Calculated properties

[r2SCAN+rVV10] Sn-In-W-Zn-O glass (cation ratio Sn:In:W:Zn = 52:20:18:10) (remark: a learned potential made the glass; this method failed its lab check; its conductivities tend to be low): κAF(300 K) = 0.676 W/m-K, thermal diffusivity α at 300 K = 0.287 mm²/s